Computed values

We ran r2SCAN+U on MnFeF4 (P2_1/c) and found that its nearest neighbours (Fe–F) is 2.01 Å and its nearest neighbours (Mn–F) is 2.09 Å.

We ran DFT-r2SCAN on V6WFe5 (Immm) and found that its field gradient Vzz (W) is 1.96 ×10²¹ V/m² and its field gradient's asymmetry (W) is 0.67.